First-principles data

- Au4In3Sb (I4/mmm, #139): PBEsol (remark: doubtful) DOS near EF (about ±0.4 eV) 0.349 states/eV per atom